DFT results

Calculations on Co3Ni2 (P4/mmm) with PBEsol+SOC yield a near-Fermi-level density of states (DOS, window half-width ≈ 0.2 eV) of 1.139 states/eV per atom, a highest spin moment of any atom of 1.700 Bohr magnetons and a magnitude of the largest atomic orbital magnetic moment of 0.087 Bohr magnetons. Calculations on AsLaPd₆ (No. 123) with WC yield a near-Fermi-level density of states (DOS, window half-width ≈ 0.2 eV) of 0.449 states/eV per atom. Calculations on GeP₂Zr₆ (No. 189) with r2SCAN yield a near-Fermi-level density of states (DOS, window half-width ≈ 0.2 eV) of 0.284 states/eV per atom. Calculations on Co₃Fe₃Pd₄ (No. 156) with HSE06 yield a near-Fermi-level density of states (DOS, window half-width ≈ 0.2 eV) of 0.309 states/eV per atom, a spin polarization near the Fermi level of -25.85 % and a highest spin moment of any atom of 3.471 Bohr magnetons. With LDA, we obtain for In₂Se (diindium selenide) (No. 42) (at 6 GPa) a near-Fermi-level density of states (DOS, window half-width ≈ 0.2 eV) of 0.289 states/eV per atom and a Fermi-surface average of vF of 10.95 10⁵ m/s. With BLYP+SOC, we obtain for NiCu2 (P-3m1) a near-Fermi-level density of states (DOS, window half-width ≈ 0.2 eV) of 0.580 states/eV per atom. With HSE06, we obtain for IrNdSb (No. 109) (at 3 GPa) a near-Fermi-level density of states (DOS, window half-width ≈ 0.2 eV) of 0.235 states/eV per atom, a spin polarization near the Fermi level of -0.21 % and a highest spin moment of any atom of 2.873 Bohr magnetons. With HSE06, we obtain for UReB3 (P63/mmc) (remark: doubtful: the average over energy may be far from the value at the Fermi level itself, and can even change the other way) a near-Fermi-level density of states (DOS, window half-width ≈ 0.2 eV) of 0.319 states/eV per atom. With OFR2, we obtain for AlCu₂Sr₂ (No. 166) (ε_biax = +2.4% in the (0001) plane, all other strains zero) a near-Fermi-level density of states (DOS, window half-width ≈ 0.2 eV) of 0.686 states/eV per atom. With HSE06, we obtain for MoS₆SnTa (No. 8) a near-Fermi-level density of states (DOS, window half-width ≈ 0.2 eV) of 0.211 states/eV per atom. Calculations on tetragonal rutile vanadium(IV) oxide (uniaxially strained by +2.4% along [110]) with OFR2 yield a near-Fermi-level density of states (DOS, window half-width ≈ 0.2 eV) of 0.488 states/eV per atom, a spin polarization near the Fermi level of 99.78 % and a highest spin moment of any atom of 1.111 Bohr magnetons. Calculations on HfTaSe4 (P-3m1) (+1.5% biaxial strain in the (0001) plane) with MS-PBEl yield a near-Fermi-level density of states (DOS, window half-width ≈ 0.2 eV) of 0.408 states/eV per atom.